First-principles data

| Formula | Case | Functional | Remark | q_S (IAO, ground state) [e] |
|---|---|---|---|---|
| amorphous Al2O3/amorphous InGaZnO4 heterostructure | added S atom (bonded to 1 O at 1.67 Å, 1 Ga at 2.28 Å and 1 In at 2.57 Å; 1.6 Å into the amorphous InGaZnO4 from the interface) at an O vacancy with added S (charge +2; 1.6 Å into the amorphous InGaZnO4 from the interface) in a stack | HSE06 | one small model of the interface | 0.28 |